a Ge vacancy near the interface of HfO2/SiO2 on Si0.75Ge0.25(001) strained to Si (3.1 Å into the Si0.75Ge0.25 from interface 4, the lower (001) face of Si0.75Ge0.25 against SiO2, at a site bonded to 2 Ge + 2 Si) was studied in HSE06 (remark: one site in one model; not converged with the cell's size; this method missed its lab check), where its ET,vert(0→-1) − EV(Si0.75Ge0.25) equals 0.64 eV, its reorganization energy in the final charge state, q = 0 → -1 equals 0.26 eV, its ET,vert(-1→0) − EV(Si0.75Ge0.25) equals 0.22 eV, its reorganization energy in the final charge state, q = -1 → 0 equals 0.15 eV and its mass-weighted atomic displacement on charge capture or emission, ΔQ (0/-1) equals 4.5 amu^½ Å.

a vacant Ge site near the interface between a SiO2 layer and the underlying Si0.75Ge0.25(110) held at the in-plane lattice constant of Si (8.7 angstroms inside the Si0.75Ge0.25 from interface 1, at a site with 2 Ge and 2 Si bonds) was studied in HSE06 (remark: one site in one model; this method missed its lab check), where its ET,vert(0→-1) − EV(Si0.75Ge0.25) equals 0.70 eV, its reorganization energy in the final charge state, q = 0 → -1 equals 0.22 eV, its ET,vert(-1→0) − EV(Si0.75Ge0.25) equals 0.27 eV, its reorganization energy in the final charge state, q = -1 → 0 equals 0.22 eV and its mass-weighted atomic displacement on charge capture or emission, ΔQ (0/-1) equals 4.3 amu^½ Å.